First-principles data

An O atom (bonded to 2 In, 1 Ga and 1 Zn; 3.12 Å from the defect) at interstitial H (charge +1; as a hydroxyl; nearest metals Zn at 2.5 Å, In at 2.6 Å, Ga at 2.6 Å, Zn at 2.6 Å and Zn at 2.8 Å) in amorphous InGaZnO4 of low density (4.75 g/cm³) was studied in HSE06 on r2SCAN geometries (remark: such values missed their lab check; a learned potential made the glass; includes a lasting rearrangement of the glass), where its oxygen-17 quadrupolar coupling C_Q equals 3.11 MHz. An O atom (bonded to 2 In, 1 Ga and 1 Zn; 3.49 Å from the defect) at an O vacancy holding two H (charge +2; as one H on metal and a hydroxyl; the missing O was bonded to 3 In and 1 Ga; nearest metals Ga at 1.8 Å, In at 2.3 Å, In at 2.5 Å, In at 2.5 Å and Ga at 3.6 Å) in amorphous In-Ga-Zn oxide (In:Ga:Zn = 2:1:2) was studied in r2SCAN (remark: such values missed their lab check; a learned potential made the glass), where its oxygen-17 quadrupolar coupling C_Q equals 4.06 MHz and its EFG tensor asymmetry equals 0.82. An O atom (bonded to 3 In and 1 Zn; 3.89 Å from the defect) at interstitial H (charge +1; as a hydroxyl; nearest metals Zn at 2.3 Å, Zn at 2.4 Å, In at 2.6 Å, In at 2.6 Å and In at 2.8 Å) in amorphous In-Ga-Zn-O (In:Ga:Zn = 3:1:2) was studied in LAK on r2SCAN geometries (remark: such values missed their lab check; a learned potential made the glass), where its oxygen-17 quadrupolar coupling C_Q equals -1.86 MHz. An O atom (bonded to 2 In and 2 Zn at 1.98 to 2.30 Å) in amorphous In-Ga-Zn-O (In:Ga:Zn = 5:1:6) (defect-free, quenched sample 3) was studied in LAK on r2SCAN geometries (remark: such values missed their lab check; a learned potential made the glass), where its oxygen-17 quadrupolar coupling C_Q equals -2.13 MHz. Within r2SCAN, an O atom (bonded to 2 In and 1 Zn; 3.63 Å from the defect) at an O vacancy (charge +2; the missing O was bonded to 1 In, 1 Ga and 1 Zn; nearest metals Zn at 2.4 Å, In at 2.9 Å, Ga at 3.2 Å, Ga at 3.3 Å and Ga at 3.4 Å) in amorphous In-Ga-Zn-O (In:Ga:Zn = 1:3:2) (remark: such values missed their lab check; a learned potential made the glass) is found to have an oxygen-17 quadrupolar coupling C_Q of 4.94 MHz and an EFG tensor asymmetry of 0.23. Within LAK on r2SCAN geometries, an O atom (bonded to 3 In; 3.18 Å from the defect) at an O vacancy holding one H (charge +1; as H on metal; the missing O was bonded to 4 In; nearest metals In at 1.9 Å, In at 2.2 Å, In at 2.3 Å, In at 2.5 Å and In at 3.7 Å) in amorphous In2O3 (remark: such values missed their lab check; a learned potential made the glass) is found to have an oxygen-17 quadrupolar coupling C_Q of 4.57 MHz. Within r2SCAN with semicore states, an O atom (bonded to 3 In and 1 Zn at 1.97 to 2.27 Å) in amorphous In-Ga-Zn-O (In:Ga:Zn = 2:1:1) (defect-free, quenched sample 5) (remark: such values missed their lab check; a learned potential made the glass) is found to have an oxygen-17 quadrupolar coupling C_Q of -2.32 MHz. An O atom (bonded to 1 In, 2 Ga and 1 Zn at 1.93 to 2.23 Å) in amorphous In-Ga-Zn-O (In:Ga:Zn = 3:1:1) (defect-free, quenched sample 1) was studied in r2SCAN with semicore states (remark: such values missed their lab check; a learned potential made the glass), where its oxygen-17 quadrupolar coupling C_Q equals -2.15 MHz. An O atom (bonded to 3 Ga at 1.82 to 1.87 Å) in amorphous In-Ga-Zn oxide (In:Ga:Zn = 1:1:4) (defect-free, quenched sample 2) was studied in LAK on r2SCAN geometries (remark: such values missed their lab check; a learned potential made the glass), where its oxygen-17 quadrupolar coupling C_Q equals 5.04 MHz. Within HSE06 on r2SCAN geometries, an O atom (bonded to 3 In; 2.90 Å from the defect) at an O vacancy (charge +2; the missing O was bonded to 3 In; nearest metals In at 2.3 Å, In at 2.5 Å, In at 3.0 Å, In at 3.2 Å and In at 3.5 Å) in amorphous In-Ga-Zn-O (In:Ga:Zn = 10:1:1) (remark: such values missed their lab check; a learned potential made the glass; the sign means little, as η is near 1) is found to have an oxygen-17 quadrupolar coupling C_Q of 4.99 MHz.